formula; space group; method; result
CaPdAl; Pbcm, #57; r2SCAN meta-GGA; enthalpy of formation -0.8 eV per atom
Ni3Sn(PO4)4; Pm; HSE06 hybrid DFT; calculated minimum direct band gap 0.85 eV